{"formula": "CuC2N2Se2", "case": "sheet, on the lattice of CuC2N2S2", "xc": "AM05", "workfunction [eV]": 5.39}